First-principles data

* a free-standing (011) film of 8 cation layers cut from polar orthorhombic (Pca21) ZrO2, polar axis c, with 3 × (O added as a peroxide) on each face per 38 Å² cell: r2SCAN+rVV10 (remark: not checked against measurements) average bond length of 3-fold coordinated O at the positive polar surface 2.09 angstrom, ⟨q_Bader⟩ of O_3c at the positive polar surface -1.29 e, mean bond length of peroxide O bound to 1 cation (at the polarization's positive face) 2.02 Å, mean Bader charge of peroxide O bound to 1 cation (at the polarization's positive face) -0.54 e, mean bond length of peroxide O bound to 2 cations (at the polarization's positive face) 2.29 Å, mean Bader charge of peroxide O bound to 2 cations (at the polarization's positive face) -0.57 e